Simulation summary

| Compound | Symmetry | System | Functional | Remark | Result |
|---|---|---|---|---|---|
| MoNiCu₂ | P4mm | point defect Pt_{Ni}, 1 of 8 replaced | PBEsol | - | density of states N(E) averaged over approximately EF ± 0.4 eV 0.663 states/eV per atom |
| Pt2AlIn2 | Cm | - | RPA@r2SCAN | - | mixing enthalpy with respect to P-3m1 Pt₂In₃ and P-3m1 Pt₂Al₃ 69.22 meV atom⁻¹ |
| La₄YCu₅(110) slab | P4/mmm | t_film = 7.5 Å | BLYP | doubtful: the cells may differ in a second way, such as a distortion that only some of them made, so their differences needn't come from the stated change | vacuum work function 1.91 eV |
| thortveitite-type Sc₂Ge₂O₇ | - | point defect Ga_{Ge}, 1 of 6 replaced | DSH | - | theoretical maximum gap around the Fermi energy 4.510 eV; theoretical occupied-unoccupied gap 1.903 eV; total spin moment per cell 1 Bohr magnetons; largest atomic spin magnetic moment 0.770 Bohr magnetons |
| PdTeO₃ | C2/m | - | r2SCAN+rVV10 | - | formation enthalpy -0.84 eV/atom |
| ordered PbSnS₁.₅Se₀.₅(10-10) slab | R-3m | t_film = 4.8 Å | SOGGA | - | ionisation energy 4.38 eV |
| Y₄ZnGa₃ | Pmm2 | point defect Si_{Ga} (site 3 of 3), 1 of 12 replaced | PBEsol | - | substitution energy E_sub -0.50 eV |
| CaV₂Ga₄(101) slab | I4/mmm | t_film = 8.1 Å | rMS-RPBEl | - | vacuum work function 4.45 eV |
| CaZn₂Bi₂(10-11) slab | P-3m1 | t_film = 3.5 Å | HSE06 | - | EA 3.38 eV |
| Ta5Mo | P4/mmm | - | PET-OMat-S (machine-learned potential) | - | formation enthalpy -0.06 eV/atom |
| Sr₂TiO₃F₂(100) slab | P4/nmm | t_film = 9.4 Å | HSE12s | - | theoretical minimum vertical band gap 5.146 eV |
| Sr₃Ga₃Ge₂TaO₁₄ | P321 | point defect V_{Sr}⁰, relative to the pure elements, supercell of 46 atoms | r²SCAN | - | formation energy 11.30 eV |
| Cu3Au-type Pt₃In | - | point defect Ga_{Pt}, 1 of 24 replaced | HSE06 | - | substitution energy E_sub -1.29 eV |
| ZrAg₅ | C2/m | - | PBEsol | without LO-TO splitting | highest optical phonon frequency at Γ 190 cm-1 |
| CsLiSeO₄ | F-43m | point defect V_{Li}⁰, 56 atoms/cell | r²SCAN | - | total spin moment per cell 1 Bohr magnetons; largest atomic spin magnetic moment 0.075 Bohr magnetons |
| Ti₂CoNiSi₂ | Pmc2₁ | - | PBEsol | - | B0 193 GPa |
| SrLa₂Ni₉ | R-3m | - | PBEsol | - | a-axis length 5.005 Å; c-axis length 24.38 Å |
| Ac₂S₂Te(11-20) slab | P-3m1 | t_film = 9.7 Å | r²SCAN | - | surface energy γ 0.69 J/m² |
| Mg4Mn3CdS4Te4 | Cm | - | HSE06 | - | theoretical band gap Eg 2.37 eV |
| TlHgAsS₃ | Cmce | point defect Ag_{Hg}, 1 of 4 replaced | PBEsol | - | substitution energy E_sub 0.63 eV |
| LN-type ZnTiO₃ | - | point defect Pt_{Zn}, 1 of 8 replaced | HSE06 | - | substitution energy E_sub 4.16 eV |
| trigonal Ge₄Sb₂Te₇ | - | point defect V_{Te}⁰ (site 2 of 4), 52 atoms/cell | HSE06 | - | theoretical occupied-unoccupied gap 0.124 eV |
| Ba2Zn2SiSn | P-6m2 | K substituting for Ba, 1 in 8 | r²SCAN | - | density of states N(E) averaged over approximately EF ± 0.4 eV 0.282 states/eV per atom |
| CaPdAuGa2 | P4/nmm | (100) surface, 8.4 Å film | MS0 | - | vacuum work function 3.87 eV |
| TiPt₄ | Imma | - | PBEsol | - | density of states N(E) averaged over approximately EF ± 0.2 eV 0.642 states/eV per atom |
| NiTa2O6 | P42/mnm | Cd substituting for Ni, 1 in 4 | r2SCAN+rVV10 | - | total spin moment per cell 6 Bohr magnetons; largest atomic spin magnetic moment 1.694 Bohr magnetons |
| Be2Hf | P6/mmm | (11-20) surface, 11.3 Å film | LDA | - | density of states N(E) averaged over approximately EF ± 0.2 eV 0.911 states/eV per atom |
| Hf₅In₂(100) slab | C2/m | t_film = 12.6 Å | PBEsol | - | vacuum work function 3.77 eV |
| Ba₃SiO₅ | I4/mcm | point defect Ge_{O} (next to 6 Ba), 1 of 20 replaced | evGW@r2SCAN | doubtful | theoretical maximum gap around the Fermi energy 2.002 eV; theoretical occupied-unoccupied gap 2.002 eV |
| MoCoNi₂(100) slab | I4/mmm | t_film = 8.7 Å | HSE06 | - | density of states N(E) averaged over approximately EF ± 0.2 eV 0.546 states/eV per atom |
| Sn3Se2S4 | P-1 | sheet, 2 layers | LDA | - | EA 5.53 eV |
| MnFeIrAl | R3m | Cu substituting for Ir, 1 in 8 | PBEsol | doubtful | a-axis length 4.106 Å; c-axis length 10.06 Å; average distance from the dopant site to its 8 nearest neighbors 2.466 Å; relative change in volume per atom -0.788 % |